Q: What does rev-vdW-DF2 give for the reaction AlCl3I* → AlCl3* + I* on Al/Sc-terminated Al3Sc(111) (remark: this method puts whole depositions too far uphill)?
A: The reaction energy (each species adsorbed separately) is -0.68 eV.

Task: estimate the HSE06 result for Au_S defect in a free-standing 1T-SnS2 monolayer (remark: such sites, shapes and spins missed their lab check).
Answer: net spin moment (charge +1) 0.0 μB, distance from the Au atom to its nearest neighbour, Sn (charge +1) 2.78 Å, Bader charge of the Au atom (charge +1) -0.38 e, net spin moment (charge 0) 1 μB, distance from the Au atom to its nearest neighbour, Sn (charge 0) 2.76 Å and Bader charge of the Au atom (charge 0) -0.39 e

Task: estimate the r2SCAN with semicore states result for an O atom (bonded to 1 Ga and 2 Zn at 1.80 to 1.93 Å) in non-crystalline Ga-Zn oxide of metal composition Ga:Zn = 1:1 (no defects, quench #2) (remark: such values missed their lab check; a learned potential made the glass).
Answer: quadrupole coupling C_Q of ¹⁷O 5.35 MHz

Task: estimate the PBEsol on r2SCAN geometries result for B substituting for Ga at the I1 intrinsic stacking fault on (0001) in GaN (P63mc, #186) (defect charge of 0) (remark: not checked against measurements).
Answer: segregation energy (on the site nearest the fault plane, negative if bound) -0.016 eV

Q: What does transition-state theory on r2SCAN+rVV10 give for the reaction Si-C + NH3 → Si-NH2 + H-C of one molecule with one Si-C bond in amorphous SiOCN with 11 at.% H (Si40O40N18C10H14 model) (attack on Si bonded to 1 O and 3 C, cleaving one typical 1.84 Å bond to C that carries 2 H and 2 Si, at 105°, 109° and 114° to that bond) (remark: not checked against measurements; the glass is a bond-switching model; other bonds change too; no tunnelling or back reaction)?
A: The log10 of the rate per bond in s⁻¹ (in equilibrium with the gas at 1 bar, 400 °C) is -13.7 and the log10 of the rate per bond in s⁻¹ (in equilibrium with the gas at 1 bar, 900 °C) is -5.5.

Q: What does HSE06 give for the vacancy–hydrogen complex (Va_{C}–H_{i}) in 4H-SiC (lowest formation energy configuration for each q) (remark: not checked against measurements)?
A: The lowest principal value of the elastic dipole (positive if it expands the crystal) (charge 0) is -12.9 eV, the middle principal value of the elastic dipole (positive if it expands the crystal) (charge 0) is 7.2 eV and the highest principal value of the elastic dipole (positive if it expands the crystal) (charge 0) is 11.4 eV.

Q: What does r2SCAN give for a Ga atom (bonded to 4 O at 1.83 to 1.86 Å) in amorphous In-Ga-Zn oxide (In:Ga:Zn = 2:3:1) (defect-free, quenched sample 2) (remark: such values missed their lab check; a learned potential made the glass; the sign means little, as η is near 1)?
A: The quadrupole coupling C_Q of ⁷¹Ga is 10.3 MHz and the field-gradient asymmetry η is 0.96.

Q: What does ωB97M-V//ωB97X-D3(BJ) give for gaseous GeCl2(NCO) (name: dichloro(isocyanato)germanium) (remark: not checked against measurements)?
A: The adiabatic electron affinity is 3.92 eV.

Task: estimate the PBEsol on r2SCAN geometries result for Y on Hf's site (2.8 Å into the monoclinic HfO2(010) from the electrode's outer plane; nearest its centre are Y at 0.0 Å, O at 2.1 Å and O at 2.2 Å) in a stack of m-phase HfO2(010) film between TiN(001) contacts (remark: atoms' shifts narrowly missed their lab check; one small model of the interface; the stack has a lower, rebuilt form).
Answer: initial-state O 1s binding-energy shift caused by the defect (one atom 2.1 Å from the defect's centre) -0.48 eV, initial-state O 1s binding-energy shift caused by the defect (one atom 2.2 Å from the defect's centre) -0.34 eV, initial-state O 1s binding-energy shift caused by the defect (one atom 2.3 Å from the defect's centre, the 3rd highest in value of 3 sorts there) -0.28 eV, initial-state O 1s binding-energy shift caused by the defect (one atom 2.3 Å from the defect's centre, the 2nd highest in value of 3 sorts there) -0.08 eV, initial-state O 1s binding-energy shift caused by the defect (one atom 2.3 Å from the defect's centre, the highest in value of 3 sorts there) -0.02 eV and initial-state O 1s binding-energy shift caused by the defect (one atom 2.4 Å from the defect's centre) -0.31 eV

Q: What does ωB97X-D3(BJ) give for gaseous SnCl3(OMe)⁺ (doublet, cation of: trichloro(methoxo)tin)?
A: The shortest Sn-Cl distance (center to ligand) is 2.234 Å, the longest Sn-Cl distance (center to ligand) is 2.244 Å, the Sn-O distance is 2.161 Å, the smallest Cl-Sn-Cl angle is 117 degrees, the largest Cl-Sn-Cl angle is 119 degrees and the smallest Cl-Sn-O angle is 98 degrees.

Task: estimate the r2SCAN+rVV10 result for bare Cu(111) following hydrogen adsorption, 13.7 × 10¹⁴ cm⁻² H added (surface area of 0.66 nm² per cell).
Answer: number of broken back bonds in the cell 0.0

Q: What does optB88-vdW//rev-vdW-DF2 give for the surface reaction CCHCO(ads) → CHC(ads) + CO(ads) on CH3C-covered Ir(111) (4.8 CH3C per nm²) (in-plane cell area 1.03 nm²) (remark: the same calculation in rev-vdW-DF2 missed its lab check on clean surfaces' barriers)?
A: The activation barrier from the adsorbed reactant is 0.89 eV, the reverse activation barrier from the separately adsorbed products is 0.92 eV and the energy of the transition state less that on the clean surface, both relative to the gas is 0.44 eV.

Q: What does r2SCAN+rVV10 give for pyridine adsorbed on bare α-MoO3(010) (not dissociated, surface concentration 0.77E14 cm-2)?
A: The net Bader charge on the adsorbate is 0.04 e and the vacuum level shift on adsorption is -0.70 eV.

Task: estimate the r2SCAN+rVV10 on rev-vdW-DF2 geometries result for an ordered monolayer of the silanetriol C8H20O3Si (O-H* + R-Si(OH)3 → O-Si(OH)2R* + H2O, R = octyl) on α-quartz SiO2(0001) slab with a geminal hydroxyl coverage of 9.7 OH/nm² (remark: not checked against measurements; the silanes aren't cross-linked; a small difference, which magnifies errors).
Answer: reaction energy per added molecule (on going from 3.25 to 4.87 per nm², negative if favourable) -1.1 eV

Q: What does r2SCAN+rVV10 give for the reaction RuCp2 → Ru(C5H5)* + C5H5* (RuCp2 = bis(cyclopentadienyl)ruthenium) on bare TiN(100) (1.16 nm² cell) (remark: this method missed its lab check on barriers; a structure isn't fully relaxed)?
A: The activation barrier (from the adsorbed state) is 2.25 eV and the transition-state energy (relative to the separated reactants) is 1.48 eV.

Task: estimate the RPBE at r2SCAN's lattice result for an interstitial nitrogen atom (N_{i}) in α-Al2O3 (C1 geometry, q = 0).
Answer: bond length N-O (at the defect) 1.344 Å

Q: What does PBEsol give for titanium-doped Hf0.5Zr0.5O2 in the polar Pca2_1 phase, Ti on 6.25% of cation sites (coherent with the (111) plane of the polar phase at -1% biaxial strain, in its own most stable orientation, one SQS supercell (Hf15Zr15Ti2O64)) (remark: not checked against measurements)?
A: The shortest edge of the pseudocubic cell is 4.995 Å, the middle edge of the pseudocubic cell is 5.024 Å and the longest edge of the pseudocubic cell is 5.209 Å.

Task: estimate the r2SCAN ΔSCF on r2SCAN+rVV10 geometries result for a Hf atom (in C9H17HfN2; bonded to 2 N and 5 C, and to 2 O of the surface) of reacted HfCp(NMe2)3 (split into C9H17HfN2 (on Mo and O) and C2H6N (on Mo)) on O(2×1)/Mo(110) with threefold-hollow adsorption at θ_O = 0.5 (at a coverage of 0.89/nm²) (remark: its lab check passed, but had no case like this; its calibration, in a metal, may not carry over; other products may be lower; less sure for a transition metal in a compound).
Answer: core-level Hf 4f7/2 binding energy (from the Fermi level, calibrated to one measured line) 16.01 eV

Task: estimate the harmonic transition-state theory on rev-vdW-DF2 result for SiHF(ads) → SiF(ads) + H(ads) on Si-terminated RhSi(011) (MnP type, axes b < a < c) (remark: this method missed its lab check on barriers).
Answer: log10 of the forward rate constant in s⁻¹ (200 °C) 8.5, log10 of the forward rate constant in s⁻¹ (300 °C) 9.2, log10 of the forward rate constant in s⁻¹ (400 °C) 9.7 and log10 of the backward rate constant in s⁻¹ (300 °C, per site at unit coverages) 9.8

Task: estimate the optB88-vdW//rev-vdW-DF2 result for the reaction Al(EtCp)Cl* → Al(EtCp)* + Cl* on Al/Ir-terminated IrAl(110) (remark: the same calculation in rev-vdW-DF2 missed its lab check).
Answer: activation barrier from the adsorbed reactant 1.19 eV

Q: What does r2SCAN on HSE06 geometries give for the gold–carbon complex (Au_{Si}–C_{i}) in Si-I (charge -2, spin 1/2, about Cs symmetry, nucleus: Si with 4 Si at 2.30 to 2.36 Å, 3.35 Å from the atom with the most spin, mean of 2 alike) (remark: another electronic state than HSE06's)?
A: The net spin on the atom (in its Voronoi cell) is 0.039 electrons.

Task: estimate the HSE06 on r2SCAN geometries result for an O atom (bonded to 3 In and 1 Ga; 3.48 Å from the defect) at an O vacancy (charge +2; the missing O was bonded to 2 In and 1 Ga; nearest metals In at 2.6 Å, In at 2.6 Å, Zn at 2.8 Å, In at 2.9 Å and Ga at 3.1 Å) in a-InGaZnO4 (cooling rate 270 K/ps) (remark: such values missed their lab check; a learned potential made the glass).
Answer: quadrupole coupling C_Q of ¹⁷O -1.12 MHz

Task: estimate the LAK + Boltzmann transport result for hexagonal close-packed ruthenium (11-20) with a thin melt-quenched SiOCH cap layer (overlayer of 58 atoms/nm², configurational average (n = 2), 80 Å² surface supercell) (remark: the same calculation in r2SCAN missed its lab check; a learned potential made the layer; some of the deposited atoms didn't stay).
Answer: diffuseness 1 - p of electron scattering (share of drift momentum lost, 0 if specular) 0.805, added resistivity times thickness per surface of a thick film (averaged over current directions) 6.18 μΩ cm nm, added resistivity times thickness per surface of a thick film (current along [0001]) 3.53 μΩ cm nm and added resistivity times thickness per surface of a thick film (current along [1-100]) 8.83 μΩ cm nm

Task: estimate the HSE06 result for the nitrogen–nitrogen complex (N_{O}–N_{O}) in monoclinic HfO2 (charge -1, spin 1/2, on the O site with 4 Hf at a mean 2.20 Å and the O site with 4 Hf at a mean 2.20 Å, about Ci symmetry, nucleus: Hf with 5 O at 2.05 to 2.26 Å and 2 N at 2.11 to 2.25 Å, 2.11 Å from the atom with the most spin, mean of 2 alike) (remark: this charge is never the stable one; the isotropic part lacks core polarization).
Answer: isotropic ¹⁷⁷Hf hyperfine coupling a -24.6 MHz and axial ¹⁷⁷Hf hyperfine coupling b (A∥ = a + 2b) 2.71 MHz